DFT results

Calculations on a freestanding Hf0.5Zr0.5O2 membrane with (100) faces and 8 cation layers, derived from the tetragonal P42/nmc polymorph (indices based on a 3.6 × 3.6 × 5.2 Å unit cell, layered Hf/Zr ordering, 5 adsorbed H2O per face, 37 Å² surface cell) with r²SCAN on r²SCAN+rVV10 geometries (remark: not checked against measurements; some molecules are loosely bound and turn easily; sensitive to the arrangement of H) yield an absolute difference in E_vac between the top and bottom surfaces of 0.67 eV. With PBEsol on r²SCAN+rVV10 geometries, we obtain for a free-standing (010) film of 6 cation layers cut from polar orthorhombic (Pca21) HfO2 (polar axis c, with 3 H2O taken up on each face per 26 Å² cell) (remark: not checked against measurements; some molecules are loosely bound and turn easily; sensitive to the arrangement of H) an absolute difference in E_vac between the top and bottom surfaces of 0.04 eV. With LDA on r²SCAN+rVV10 geometries, we obtain for a free-standing (001) film of 6 cation layers cut from monoclinic (P21/c) ZrO2 (with 4 H2O taken up on each face per 27 Å² cell) (remark: not checked against measurements; some molecules are loosely bound and turn easily; sensitive to the arrangement of H) an absolute difference in E_vac between the top and bottom surfaces of 0.01 eV.